Calculated properties

| Crystal | System | Method | Remark | Result |
|---|---|---|---|---|
| amorphous HfO2 with 6.7 OH per nm² | reaction O-H* + Hf(NMe2)4 → O-Hf(NMe2)3* + HNMe2 (Hf(NMe2)4 = tetrakis(dimethylamido)hafnium) at a full inhibitor layer of butyl(dimethylamino)dimethylsilane (bound by SiMe2(nBu)(NMe2) + H* → SiC6H15* + C2H7N; 2.5 per nm²), less one molecule per cell,, 1.19 nm² cell | HSE06-D3(BJ)//r2SCAN+rVV10 | not checked against measurements; one patch of a glass that a learned potential made | transition-state energy (relative to the separated reactants) -0.59 eV; activation barrier (from the adsorbed state) 0.06 eV; shift of the transition-state energy by the inhibitor (inhibited less uninhibited surface, each at its best site) 1.47 eV; reaction energy (from the separated reactants to the adsorbed products) -1.38 eV; reaction energy (from the separated reactants to the separated products) -1.29 eV |
| amorphous Al2O3 surface bearing 7.2 OH groups per nm² | reaction O-H* + InMe3 → O-InMe2* + CH4 (InMe3 = trimethylindium) at a full inhibitor layer of aniline (bound by aniline + OH* → C6H6N* + H2O; 4.5 per nm²), lateral cell area: 1.11 nm² | r2SCAN+rVV10 | not checked against measurements; one patch of a glass that a learned potential made; the slab has a lower form | transition-state energy (relative to the separated reactants) 0.88 eV; activation barrier (from the adsorbed state) 1.40 eV; shift of the transition-state energy by the inhibitor (inhibited less uninhibited surface, each at its best site) 1.82 eV; reaction energy (from the separated reactants to the adsorbed products) 0.13 eV; reaction energy (from the separated reactants to the separated products) -1.55 eV |
| dried a-SiO2 substrate with strained Si exposed at the surface and free OH at 1.4 groups/nm² | reaction [C2H6N]* + Ru(tmm)(CO)3 → [C2H6N]Ru(tmm)(CO)2* + CO (Ru(tmm)(CO)3 = tricarbonyl(trimethylenemethane)ruthenium) at a full inhibitor layer of (dimethylamino)trimethylsilane (bound by SiMe3(NMe2) → SiC3H9* + C2H6N*; 0.7 per nm²), lateral cell area: 1.45 nm² | rev-vdW-DF2//r2SCAN+rVV10 | not checked against measurements; an unconfirmed saddle; one patch of a glass that a learned potential made; the slab has a lower form | transition-state energy (relative to the separated reactants) 1.56 eV; activation barrier (from the adsorbed state) 2.15 eV |
| bare W(110) | reaction WOCl4 → WOCl4* (between the inhibitors) at a full inhibitor layer of butanethiol (bound by BuSH → C4H9S* + ½ H2; 6.1 per nm²), less one molecule per cell,, 1.48 nm² cell | r2SCAN+rVV10 | not checked against measurements; a lower path may exist; its electronic state is in doubt; the inhibitors move aside, over an unknown barrier; the reference layer relaxed to a lower form; the top may be a constrained point on the way into the layer | transition-state energy (relative to the separated reactants) -1.42 eV |
| bare Cu(111) slab | reaction [C2H2N3]* + Ru(tmm)(CO)3 → [C2H2N3]Ru(tmm)(CO)2* + CO (Ru(tmm)(CO)3 = tricarbonyl(trimethylenemethane)ruthenium) at a full inhibitor layer of 1,2,4-triazole (bound by triazole → C2H2N3* + ½ H2; 5.4 per nm²), lateral cell area: 1.48 nm² | optB88-vdW//r2SCAN+rVV10 | not checked against measurements; an unconfirmed saddle | transition-state energy (relative to the separated reactants) 0.58 eV; activation barrier (from the adsorbed state) 1.15 eV |
| Ge(100)-(2×1):H with one H per dimer atom | reaction Si2H6 → SiH2(SiH3)* + H*, lateral cell area: 1.28 nm² | HSE06-D3(BJ)//r2SCAN+rVV10 with a ωB97M-V cluster correction | r2SCAN+rVV10 missed its lab check on barriers | transition-state energy (relative to the separated reactants) 1.60 eV |
| bare TiN(100) surface | reaction SiH3(NSi2H6) → SiH2(NSi2H6)* + H* at a full inhibitor layer of aniline (bound by aniline → C6H6N* + ½ H2; 4.5 per nm²), lateral cell area: 1.78 nm² | r2SCAN+rVV10 | not checked against measurements | transition-state energy (relative to the separated reactants) 1.33 eV; shift of the transition-state energy by the inhibitor (inhibited less uninhibited surface, each at its best site) 2.20 eV; reaction energy (from the separated reactants to the adsorbed products) 1.30 eV |
| bare Ru(0001) slab | reaction [C2H3O2]* + Ru(acac)2(CO)2 → [C2H3O2]Ru(acac)2(CO)* + CO (Ru(acac)2(CO)2 = bis(acetylacetonato)dicarbonylruthenium) at a full inhibitor layer of acetic acid (bound by AcOH → C2H3O2* + ½ H2; 7.6 per nm²), lateral cell area: 1.57 nm² | optB88-vdW//r2SCAN+rVV10 | not checked against measurements; a higher saddle may lie on the way; from a constrained structure, not a true saddle | transition-state energy (relative to the separated reactants) 1.99 eV; activation barrier (from the adsorbed state) 2.70 eV |
| bare Mo(110) slab | reaction Mo(CO)6 → Mo(CO)5* + CO* at a full inhibitor layer of octylphosphonic acid (bound by OctPO3H2 → PC8H18O3* + ½ H2; 5.9 per nm²), lateral cell area: 1.54 nm² | r2SCAN+rVV10 | not checked against measurements; from a constrained structure, not a true saddle; the inhibitors move aside, over an unknown barrier | transition-state energy (relative to the separated reactants) 13.35 eV; activation barrier (from the adsorbed state) 13.73 eV; shift of the transition-state energy by the inhibitor (inhibited less uninhibited surface, each at its best site) 18.67 eV |
| amorphous WO3 with 4.1 OH per nm² (a model of tungsten's native oxide) | reaction O-[C6H11]* + Ru(EtCp)2 → O-Ru(EtCp)* + [C6H11]EtCp (Ru(EtCp)2 = bis(ethylcyclopentadienyl)ruthenium) at a full inhibitor layer of 3-hexyne (bound by hexyne + H* → C6H11*; 2.7 per nm²), less one molecule per cell,, 1.46 nm² cell | rev-vdW-DF2//r2SCAN+rVV10 | not checked against measurements; from a constrained structure, not a true saddle; one patch of a glass that a learned potential made | transition-state energy (relative to the separated reactants) 4.34 eV; activation barrier (from the adsorbed state) 5.18 eV |
| bare Rh(111) slab | reaction Ru(tmm)(CO)3 → C7H5O3Ru* + H* (by C-H scission; Ru(tmm)(CO)3 = tricarbonyl(trimethylenemethane)ruthenium) at a full inhibitor layer of aniline (bound by aniline → C6H6N* + ½ H2; 3.0 per nm²), less one molecule per cell,, lateral cell area: 0.99 nm² | optB88-vdW//r2SCAN+rVV10 | not checked against measurements; its electronic state is in doubt; r2SCAN+rVV10's magnetism here may be an artefact | transition-state energy (relative to the separated reactants) 0.03 eV; activation barrier (from the adsorbed state) 0.89 eV; shift of the transition-state energy by the inhibitor (inhibited less uninhibited surface, each at its best site) 2.68 eV; reaction energy (from the separated reactants to the adsorbed products) -0.55 eV |
| bare Co(0001) slab | reaction Ru(tmm)(CO)3 → C7H5O3Ru* + H* (by C-H scission; Ru(tmm)(CO)3 = tricarbonyl(trimethylenemethane)ruthenium) at a full inhibitor layer of trimethoxy(propyl)silane (bound by Si(nPr)(OMe)3 → SiC6H15O3* + ½ H2; 1.4 per nm²), lateral cell area: 1.47 nm² | optB88-vdW//r2SCAN+rVV10 | not checked against measurements; the inhibitors move aside, over an unknown barrier; the top may be a constrained point on the way into the layer | transition-state energy (relative to the separated reactants) 0.06 eV; shift of the transition-state energy by the inhibitor (inhibited less uninhibited surface, each at its best site) 2.02 eV |
| Si(100)-(2×1), with one OH and one H on each dimer, and every OH on the same side of the row | reaction Ru(tmm)(CO)3 → Ru(tmm)(CO)2* + CO (Ru(tmm)(CO)3 = tricarbonyl(trimethylenemethane)ruthenium) at a full inhibitor layer of (dimethylamino)trimethylsilane (bound by SiMe3(NMe2) + H* → SiC3H9* + C2H7N; 3.4 per nm²), less one molecule per cell,, 1.18 nm² cell | rev-vdW-DF2//r2SCAN+rVV10 | not checked against measurements; from a constrained structure, not a true saddle | transition-state energy (relative to the separated reactants) 1.37 eV; activation barrier (from the adsorbed state) 2.07 eV; shift of the transition-state energy by the inhibitor (inhibited less uninhibited surface, each at its best site) 0.20 eV |